We ran PBEsol on Fe2TeSe3 (Pm) and found that its enthalpy of mixing ΔH_mix from the Pnnm end members FeTe2 and FeSe2 is 30.30 meV atom⁻¹.